Computed values

DFT (r2SCAN) gives Y2PdGa [P4/mmm] a width of the energy range where the principal components of Re ε differ in sign of 0.00 eV and an average interband dielectric loss factor ε″ over the 800–2500 nm band of 35.